DFT results

rev-vdW-DF2 predicts that Al(C2H5)F adsorbed on Al-terminated D023-ZrAl3(110) has a nearest-neighbour Al_ads–Zr_surf distance of 2.80 Å, a d_min(Al_ads-Al_surf) of 2.84 Å, a nearest-neighbour F_ads–Al_surf distance of 1.88 Å, an Al–C bond distance in the adsorbate of 1.98 Å, a C–H bond distance in the adsorbate of 1.10 Å and an intra-adsorbate C–C bond length of 1.54 Å.
RPBE//rev-vdW-DF2 predicts that the reaction HCOOH* + O* → HCOO* + OH* on Ru(10-15) precovered with 8.9 O per nm² (1.35 nm² cell) (remark: not checked against measurements; the layer rearranges into a higher form than its reference, and a lower one may exist; the search may have missed a lower arrangement of the layer) has a reaction energy with each species adsorbed separately of -0.76 eV.
r²SCAN gives an O atom (bonded to 2 In and 2 Zn; 2.62 Å from the defect) at an O vacancy (charge 0; the missing O was bonded to 2 In and 2 Zn; nearest metals In at 1.5 Å, Zn at 2.0 Å, In at 2.5 Å, Zn at 2.5 Å and Zn at 3.3 Å) in amorphous In-Zn oxide (In:Zn = 1:5) (remark: not checked against measurements; a learned potential made the glass; includes a lasting rearrangement of the glass; with the core hole its sign may differ) an O 1s binding energy shift in the initial-state approximation, relative to the O mean in the pristine film of -0.10 eV and an O 1s binding energy shift in the initial-state approximation, relative to the same atom without the defect of 0.17 eV.
r²SCAN predicts that ZrO2 [P21/c] (baddeleyite structure, axes a < b < c, β = 99°, in shear on (011) along [100], other stresses relaxed) has a deformation energy (1.4% strain in shear) of 0.7 meV per atom, a deformation energy (3.5% strain in shear) of 4.3 meV per atom, a deformation energy (7% strain in shear) of 16.9 meV per atom, a deformation energy (10.5% strain in shear) of 37.2 meV per atom, a deformation energy (12.2% strain in shear) of 50.0 meV per atom and a deformation energy (14% strain in shear) of 64.0 meV per atom.